DFT results

compound & system & theory & remark & activation energy with respect to the adsorbed reactant [eV] & apparent activation energy (TS relative to the separated reactants) [eV] & reverse barrier from the adsorbed products [eV] & effective energy barrier including the desorption step (largest climb from any state to any later state) [eV] \\
\hline
α-cristobalite SiO2(101) terminated by 4.9 non-geminal single silanol groups per nm² & reaction O-SbBr2* + H2O → O-SbBr(OH)* + HBr (co-reactant's ligand exchange; following O-H* + SbBr3 → O-SbBr2* + HBr; the grafted Sb is bonded to one O of the surface), surface supercell of 1.63 nm² & HSE06-D3(BJ)//r2SCAN+rVV10 & r2SCAN+rVV10 missed its lab check on barriers; a barrierless path may exist; a lower path may exist & 0.97 & 0.27 & 0.02 & 1.33 \\